DFT results

Formula & Space group & Case & experiment & Functional & Remark & Result \\
\hline
LiBi8InTe14 & P2/m & - & - & MACE-MPA-0+D3(BJ) (machine-learned potential) & - & ΔE$_f$ -0.31 eV per atom \\
Bi$_2$S$_3$ & R$\bar{3}$m, no. 166 & Sb-for-S substitution (Sb$_{\mathrm{S}}$) (3-fold site), with 4.76% antimony & - & r2SCANh & doubtful & total spin moment m$_s$ of the cell 0.250 μ_B; maximum local spin moment 0.049 μ_B \\
Zr$_2$HfSiO$_8$ & Cmmm, no. 65 & - & - & PBE0@PBE & - & calculated max. energy gap near E$_F$ 5.117 eV; calculated electronic gap between occupied and empty levels 5.117 eV \\
NbPS (001) & Immm, no. 71 & 6.0 Å thick film & - & r2SCAN+rVV10 & - & D(E) averaged from about 0.2 eV below to about 0.2 eV above E$_F$ 0.454 states/eV per atom \\
K2Pb3P & R-3m & - & - & r²SCAN & doubtful: the cell and its end members may not have kept one structure & energy of mixing ΔE$_{mix}$ (reference states: KPb$_2$ and KP$_2$, both in space group Fd$\bar{3}$m) -45.81 meV atom⁻¹ \\
LT-TiPtGe (110) & - & 4.2 Å thick film & - & DFT-LDA & - & E$_{vac}$ − E$_{CBM}$ 4.48 eV \\
PrFe$_2$GaSb & I4mm, no. 107 & - & - & SevenNet-l3i5 (machine-learned potential) & doubtful: it relaxed to a cell whose proportions differ from the given one's by over 8% & bulk modulus B$_0$ 68 GPa \\
AlBN$_2$ & Cm, no. 8 & - & - & PBE+D3(BJ) & - & a 9.361 Å; cell parameter along the b axis 2.809 Å; cell parameter along the c axis 8.103 Å \\
KCoO$_2$ & Cmme, no. 67 & - & - & r²SCAN & - & maximum local spin moment 2.553 μ_B \\
K5Sr2As3 & I4/mmm & (100) surface, 5.4 Å film & - & PET-OMat-S+D3(BJ) (machine-learned potential) & - & γ$_{surf}$ 0.38 J/m² \\
Ca2HfRuO6 & No. 87 & - & - & GGA-PBEsol & - & D(E) averaged from about 0.4 eV below to about 0.4 eV above E$_F$ 0.296 states/eV per atom; spin polarization around the Fermi energy -69.63 %; maximum local spin moment 1.053 μ_B \\
ordered Si$_{0.5}$Ge$_{0.5}$ & P$\bar{6}$m2, no. 187 & - & Si0.5Ge0.5 (alloy, amorphous): optical gap 1.45 eV (film, hydrogenated a-Si,Ge:H, about 50 at.% Ge, glow discharge, Tauc plot) & HSE & - & calculated max. energy gap near E$_F$ 1.068 eV; calculated electronic gap between occupied and empty levels 1.068 eV \\